Simulation summary

crystal & symmetry & case & theory & remark & result \\
\hline
SiO2 on Si(110) & - & Si atom (bonded to 1 O at 1.66 Å and 3 Si at 2.32 to 2.35 Å; 4.9 Å from the defect's centre; 1.1 Å into the Si from the interface) at interstitial H (charge -1; 0.3 Å into the Si from the interface) in a stack & PBEsol ΔSCF on HSE06 geometries & atoms' shifts narrowly missed their lab check; one small model of the interface; the frozen core made Si's shifts 12% too large in test molecules & Si 2p core-level shift relative to the same atom in the defect-free structure -0.23 eV; Si 2p core-level shift in the initial-state approximation, with respect to the same atom in the absence of the defect -0.23 eV; contribution of final-state screening to the silicon 2p XPS shift compared with the same atom without the defect 0.00 eV \\
Si(100)-(2×1), with one Cl on each dimer atom & - & one impact of a neutral 25 eV He atom, incident along the normal, aimed at a point 0.1 Å from the highest Si atom, on a line that passes 0.75 Å from Cl 1.9 Å above the top and 0.10 Å from Si at the top, slab at 0 K & PBEsol on r2SCAN geometries & not checked against measurements; one trajectory, not a mean & net energy change of the relaxed slab plus any departed species at rest, relative to the pristine slab and the free projectile 3.59 eV \\
initially bare monoclinic HfO2(-111), after adding 10.7 HF per nm² & - & one impact of a neutral 50 eV Ar atom, incident along the normal, on a line that passes 1.26 Å from H 0.3 Å below the top and 1.79 Å from F 0.2 Å below the top, slab at 0 K, at the moment of the greatest force on the projectile & PBEsol on r2SCAN geometries & not checked against measurements; one trajectory, not a mean & potential energy relative to the slab at rest and the projectile at infinity 14.61 eV \\
α-diarsenic tritelluride & C2/m, #12 & gadolinium on the arsenic site, on the 4i site with 3 Te neighbours at a mean 2.67 Å, with the pure elements as reservoirs & HSE & a lower state may be missing; the guest's 4f shell is frozen; not checked against measurements & formation energy with the Fermi level at midgap -3.70 eV; thermodynamically stable charge state at E$_F$ = E$_{VBM}$ + E$_g$/2 0.00 e; E$_f$(q = 0, E$_F$ = E$_{VBM}$) -3.70 eV \\
Ge–Si bond oxidation in GeH$_2$(SiH$_3$)-SiH$_3$ (SiGe cluster model) by aqueous H$_2$O$_2$ & - & 6 further explicit waters, etchant at 1 mol/L, an alternative to the lowest path found, one-step oxidation & LC-ωPBE-D3(BJ)/SMD//B3LYP-D4 & this method missed its lab check; ωB97M-V's barriers for Ge and SiGe are far above those from measured etch rates & ΔG‡(25 °C, largest rise from reactants or any earlier minimum) 149.6 kJ/mol \\
Ga$_7$AlAs$_8$ & F$\bar{4}$3m, #216 & niobium on the gallium site, an ordered alloy, on the 4a site with 4 As neighbours at a mean 2.46 Å & r2SCAN with HSE06 band edges & - & lowest stable defect charge state 0.00 e \\
bare GaN(10-10) & - & ordered monolayer of the carboxylic acid C7H5F9O2 (R-COOH → RCOO* + H*, R = 1H,1H,2H,2H-perfluorohexyl, H* on a surface anion), 2.43 molecules per nm², 2 per cell & rev-vdW-DF2 & this kind of calculation missed its lab check; such changes were mostly too negative & work function shift ΔΦ on coating (vacuum-level step, excluding band bending) -0.10 eV \\
zinc-blende InP & F-43m & Be on In's site next to Sn on In's site, charge 0, Cs symmetry, atom: the defect's Be, with 4 P as neighbours & r²SCAN & - & on-site force constant along the stiffest axis (all other atoms fixed) 6.08 eV/Å²; second-largest eigenvalue of the single-atom Hessian (all other atoms frozen) 5.79 eV/Å²; lowest eigenvalue of the single-atom Hessian (all other atoms frozen) 4.74 eV/Å² \\
argutite (germanium(IV) oxide) & - & osmium on the germanium site, net spin 0 μB at charge +2 and 1 μB at charge +1 & DD-r2SCAN & a lower electronic state was found; such values missed their lab check & PL FWHM (0 K, electron capture, initial charge +2) 0.60 eV \\
CF$_3$C(O)CC(CF$_3$)O* dissociating to CF$_2$C(O)CC(CF$_3$)O* + F* on Al/Cu-terminated θ-CuAl$_2$(101) & - & - & rev-vdW-DF2 & - & C-F bond length in the transition state (breaking bond) 1.61 Å; imaginary frequency of the transition state (magnitude, rigid slab) 228 1/cm; net QTAIM charge on the adsorbate in the transition state -3.49 e; zero-point energy correction to the forward activation energy -0.05 eV \\
In transport along the coincidence interface of Ir(111) with SiO$_2$(0001) (α-quartz, O-terminated) & - & matched at 13:4 surface cells, rotated by 13.9°, SiO2 strained by -0.4% and -0.4% & GGA-PBEsol & the same calculation in r2SCAN missed its lab check; an idealized interface & energy penalty for substitutional occupancy by In relative to its most stable state there 0.00 eV; relative stability of the In_Ir–V_Ir pair (energy above the most stable In state there) 0.38 eV \\
the reaction Ti(N(CH3)2)2Cl2* → Ti(N(CH3)2)2Cl* + Cl* on Al-terminated γ-TiAl(110) precovered with 17.5 Al per nm² & - & 1.37 nm² cell & harmonic transition-state theory on RPBE//rev-vdW-DF2 & may be too fast, as any rise to the separated fragments isn't counted; the reactant is unbound in this method, so this means little & log₁₀ of the forward rate constant k$_f$ (s⁻¹) at 200 °C 12.2; log₁₀ of the forward rate constant k$_f$ (s⁻¹) at 300 °C 12.4; log₁₀ of the forward rate constant k$_f$ (s⁻¹) at 400 °C 12.6 \\
amorphous In-Ga oxide (In:Ga = 1:5) & - & O atom (bonded to 1 In and 2 Ga; 2.85 Å from the defect) at an O vacancy (charge 0; the missing O was bonded to 1 In and 2 Ga; nearest metals Ga at 1.5 Å, In at 1.8 Å, Ga at 2.3 Å, Ga at 3.2 Å and Ga at 3.4 Å) & LAK on r2SCAN geometries & such values missed their lab check; a learned potential made the glass & C_Q (e²qQ/h) of ¹⁷O 5.61 MHz \\
monoclinic zirconium(IV) oxide & P2$_1$/c, #14 & beryllium on the zirconium site, charge -1, spin 1/2, about C1 symmetry, nucleus: O with 3 Zr at 2.10 to 2.20 Å and 1 O at 2.19 Å, 2.19 Å from the atom with the most spin & HSE & this charge is never the stable one & local p-channel spin population (PAW-sphere projection) 0.279 electrons \\
ZrO$_2$/SiO$_2$/Si(001) & - & O atom (bonded to 2 Si at 1.64 to 1.66 Å with an angle of 142°; 3.2 Å from the defect's centre; at the Si/SiO2 interface at the channel's upper face) at interstitial H (charge -1; 2.8 Å into the amorphous SiO2 from the Si/SiO2 interface at the channel's upper face) in a stack & r2SCAN ΔSCF on HSE06 geometries & atoms' shifts narrowly missed their lab check; one small model of the interface; atoms move off their sites & O 1s core-level shift relative to the same atom in the defect-free structure -0.10 eV \\
near-interface V_Al in a pseudomorphic Al$_{0.5}$Ga$_{0.5}$N/GaN(0001) heterostructure & - & 6.0 Å into the Al0.5Ga0.5N from interface 2, the N face, (000-1), of GaN against Al0.5Ga0.5N, at a site bonded to 4 N & TASK & one site in one model; a metastable level in HSE06; the defect moves or rebonds away from this site; not converged with the cell's size; the same calculation in HSE06 missed its lab check & +3/+2 CTL relative to the GaN VBM 0.36 eV \\
monoclinic gallium sesquioxide & - & pair made of silicon on the gallium site and zinc on the gallium site, charge 0, on the Ga site with 4 O at 1.84 to 1.87 Å, atom: Zn with 4 O at 1.90 to 1.99 Å, part of the defect & r²SCAN & - & net Bader charge on Zn in the ground state 1.32 e \\
titanium carbosilicide & P6$_3$/mmc, #194 & yttrium diffusion via vacancies, on Si's site, paired with a vacancy of Si & optB86b-vdW on r2SCAN geometries & not checked against measurements & solute–vacancy binding enthalpy at 0 K (positive when the pair is bound) -0.07 eV \\
bilayer of a-HfO$_2$ on top of a-InGaZn$_4$O$_7$ & - & O atom (bonded to 1 H at 0.98 Å, 1 Zn at 1.95 Å and 1 Hf at 2.15 Å; bonded to the added H; 0.2 Å into the amorphous HfO2 from the interface) at an O vacancy with added H (charge +3; 1.0 Å into the amorphous HfO2 from the interface) in a stack & r2SCAN ΔSCF on HSE06 geometries & atoms' shifts narrowly missed their lab check; one small model of the interface; includes a wider rearrangement of the stack; atoms move off their sites; the passivant doesn't stay bonded at the defect & O 1s chemical shift from the average binding energy in the bulk-like region of the amorphous HfO$_2$ in the absence of the defect 2.20 eV \\
aqueous [Ni(C10H12N2O8)(OH)]³⁻ & - & octahedral, triplet, ligand bound by 2 amine N and 3 carboxyl O; ligand, in any protonation state: ethylenediaminetetraacetate & ωB97M-V/SMD//B3LYP-D4 with no outer waters & - & smallest Ni–O_carboxyl WBI 0.15; largest Wiberg index of the Ni–O bonds to carboxyl donor atoms 0.17; Wiberg index of the nickel–amine nitrogen bond 0.16; WBI(Ni–OH) 0.25 \\
a 3-layer stack of InSe in AbbA BccB CbbC stacking & - & sites lettered from the bottom, anions in capitals & optB86b-vdW & not checked against measurements; sensitive to the choice of valence shells & interlayer E$_{bind}$ (per interface) 18.68 meV Å⁻² \\
Y_1 on Zn(0001) & - & - & RPBE & the same calculation in r2SCAN+rVV10 missed its lab check on barriers & activation energy for adatom hopping along the easiest direction 0.607 eV \\
Si2N2O & Cmc21 & Al on Si's site next to F on O's site, charge -1, spin 1/2, about C1 symmetry, nucleus: Si with 1 O at 1.63 Å and 3 N at 1.71 to 1.73 Å, 3.1 Å from the atom with the most spin & PBEsol on HSE06 geometries & this charge is never the stable one; the isotropic part lacks core polarization & A$_{iso}$(²⁹Si) -37.3 MHz; ²⁹Si dipolar hyperfine coupling T (A∥ = a$_{iso}$ + 2T) -2.65 MHz \\
pristine Ta(110) surface & - & reaction NH2* → NH* + H* (ligand's decomposition on a metal; following NH3 → NH2* + H), 1.23 nm² cell & RPBE//r2SCAN+rVV10 & not checked against measurements & reaction energy ΔE -1.52 eV; E$_{rxn}$ to the product, at the best site located -1.68 eV \\